Simulation summary

Formula & Functional & Remark & Result \\
\hline
Ga0.9375In0.0625N–aluminum nitride heterointerface, coherently strained to (0001)-oriented GaN & HSE06 + spin-orbit coupling & - & conduction-band edge of AlN above that of Ga0.9375In0.0625N 1.544 eV; theoretical energy gap of Ga0.9375In0.0625N 2.962 eV; theoretical energy gap of AlN 5.080 eV \\
R-3m SrSn2As2(0001) on I4/mmm Sr2ZnN2(001) & r²SCAN+rVV10 with HSE06 band edges & this method failed a lab check: a barrier's change between two metals on one substrate & electron injection barrier 1.18 eV; hole injection barrier 0.44 eV \\